Calculated properties

1. Cu(111) (bare) versus SiOCH, represented by methylated amorphous SiO₂ with 2.8 Si–CH₃ and 1.4 OH per nm², initial uptake of (cyclopentadienyl)trimethoxohafnium with no inhibitor, precursor pressure of 10 Pa: transition-state theory on optB88-vdW//r2SCAN+rVV10 (no better than guessing on published processes) (remark: r2SCAN+rVV10 missed its lab check on sticking probabilities; first steps on ideal surfaces, not a film's selectivity; one patch of a glass that a learned potential made; the slab may have a lower form; this approach missed its lab check on selectivity) log10 of the ratio of the uptake rate on Cu(111) to that on SiOCH at 250 °C -5.9